r²SCAN+rVV10 run on phosphosilicate glass with one P to eight Si (modelled as Si32P4O74), reaction P=O + H2O → P(OH)-OH of one molecule with one P=O bond, at one 1.45 Å bond picked for a low transition state, with the attacked P bonded to 4 O, and the double bond's O to 1 P, in the product (remark: the glass is a bond-switching model) finished: distance from the attacked P to the double bond's O = 1.60 Å, internuclear distance r between the attacked phosphorus and the oxygen of the attacking molecule = 1.66 angstrom, distance of the transferred hydrogen atom from the molecule's oxygen atom = 2.07 angstrom, distance from the double bond's O to the transferred H = 0.97 Å